Calculated properties

r2SCAN+rVV10 predicts that the SnO/WSSe vdW heterojunction has an interlayer adhesion energy of 13.3 meV/Å^2, an interlayer distance of 3.81 angstrom and an interlayer dipole step of -0.0189 eV.
r2SCAN+rVV10 gives rhombohedral NiBr2(0001) on top of cubic Ge(111) an ideal work of separation (W_sep) of 0.400 J m-2, a minimum atom–atom distance between film and substrate of 3.59 angstrom and a dipole potential step across the interface of -0.228 eV.